First-principles data

We ran EAM (force field) on the (110) surface of ZrW4Mo5 (P4/mmm) (film thickness 4.5 Å) and found that its surface formation energy is 2.3 J m⁻².

We ran DFT (PBEsol) on the (10-10) surface of MgYPd4Sn2 (R-3m) (film thickness 5.3 Å) and found that its surface formation energy is 1.2 J m⁻².

When the (110) surface of Ca2LaY (P4mm) (film thickness 5.3 Å) is calculated with hybrid DFT (HSE06) (remark: doubtful: it includes the strain energy of another functional's geometry), the surface formation energy is 0.6 J m⁻².

We ran SevenNet-l3i5 (machine-learned potential) on the (10-11) surface of Ca4Se3 (R-3m) (film thickness 7.1 Å) and found that its surface formation energy is 0.7 J m⁻².

We ran DFT (PBEsol) on the (101) surface of Nb4CoAs (P4/mcc) (film thickness 5.9 Å) and found that its surface formation energy is 2.3 J m⁻².

We ran DFT (LDA) on the (100) surface of LaPtAuAl2 (P4/nmm) (film thickness 8.7 Å) (remark: doubtful: it includes the strain energy of another functional's geometry) and found that its surface formation energy is 1.4 J m⁻².

We ran HISS on the (010) surface of WHg2TlF6 (Immm) (7.8 Å film) (remark: doubtful: it includes the strain energy of another functional's geometry) and found that its surface formation energy is 0.0 J m⁻².

We ran vdW-DF3-opt2 on the (010) surface of Ge2SeTe (Cm) (8.1 Å film) (remark: doubtful: it includes the strain energy of another functional's geometry) and found that its surface formation energy is 0.4 J m⁻².

When the (100) surface of BaSr2Pd2 (Cmc2_1) (film thickness 8.9 Å) is calculated with DFT (r2SCAN), the surface formation energy is 0.6 J m⁻².

When the (010) surface of AuAsTe (Pnma) (film thickness 9.0 Å) is calculated with mBEEF (remark: doubtful: it includes the strain energy of another functional's geometry), the surface formation energy is 0.2 J m⁻².

When the (100) surface of Cs2PbCl2At2 (I4/mmm) (11.3 Å film) is calculated with DFT (PBEsol), the surface formation energy is 0.1 J m⁻².

When the (110) surface of Hf2RuZn (P4/mmm) (film thickness 13.6 Å) is calculated with HSEsol (remark: doubtful: it includes the strain energy of another functional's geometry), the surface formation energy is 2.1 J m⁻².